DFT results

clean (111) surface of copper, surface Cu atom (bonded to 9 Cu, and to O of the adsorbate; 0.1 Å above the adsorbate-free surface's top heavy atom) beside intact adsorbed MeCHO, 1.14 nm⁻² coverage by PBEsol ΔSCF on r²SCAN+rVV10 geometries -> Cu 2p3/2 core-electron binding energy (CEBE) from E_F on a scale anchored to one measured line 932.45 eV, Cu 2p3/2 core-level shift with respect to the substrate line -0.36 eV